DFT results

Calculations on GaAlPSb [P3m1] with PBEsol (remark: doubtful: the gap is so narrow that the bands may be inverted) yield a mean electron effective mass of 0.19 electron masses.

Calculations on zinc-blende CdTe [No. 216] (-2.4% isotropic strain within the (001) plane) with PBE yield a mean electron effective mass of 0.05 electron masses. When unstrained CdTe (F-43m) is measured, the electron mass is 0.11 m_e (density-of-states).

With LAK, we obtain for Li₄Zn₄PN₃ [No. 215] a mean electron effective mass of 0.13 electron masses.

Calculations on HgCd₂S₃ [No. 156] (using the HgZn₂S₃ cell parameters) with LDA yield a mean electron effective mass of 0.07 electron masses.

With PBEsol+D3(BJ), we obtain for CaMg₂Bi₂ [No. 164] a mean electron effective mass of 0.28 electron masses.

Calculations on antifluorite Li₂Se with GLLB-SC yield a mean electron effective mass of 0.39 electron masses.

With LDA (VWN), we obtain for cubic BAs (+3% isotropic strain within the (001) plane) a mean electron effective mass of 0.31 electron masses.

Calculations on B₂AsSb [No. 160] (-1.5% strain applied along the [0001] axis) with r2SCAN yield a mean electron effective mass of 0.30 electron masses.

With PBEsol, we obtain for RbLaS₂ [No. 166] a mean electron effective mass of 0.64 electron masses.

Calculations on Ruddlesden-Popper Sr₂TiO₄ [No. 139] with PBE (remark: doubtful) yield a mean electron effective mass of 0.61 electron masses.

With PBEsol, we obtain for Ga₃AlP₄ [No. 160] (using the Ga₃AlAs₄ cell parameters) a mean electron effective mass of 0.08 electron masses.

With PBE, we obtain for 3C-SiC (ε = +2.4% along [110], all other strain components zero) (remark: doubtful: the result may have an error that comes from the set-up or the analysis) a mean electron effective mass of 0.30 electron masses. In experiments on unstrained SiC (zincblende, F-43m), the electron mass is 0.31 m_e.

With PBE, we obtain for half-Heusler TiNiSn [F-43m] a mean electron effective mass of 0.76 electron masses. Measurements on it find an electron mass of 1.9 m_e (half-Heusler, polycrystal, 1.3e+19 carriers per cm³, 298 K, density-of-states, derived from Seebeck coefficient and carrier density, minor Ti6Sn5 and Sn phases, Seebeck and Hall).

With PBE+D3, we obtain for InGa₂AlP₄ [No. 115] (remark: doubtful) a mean electron effective mass of 0.14 electron masses.

Calculations on cubic BN (+0.5% isotropic strain within the (111) plane) with r2SCAN yield a mean electron effective mass of 0.38 electron masses.

With rSCAN, we obtain for BeZn₃S₄ [No. 215] a mean electron effective mass of 0.25 electron masses.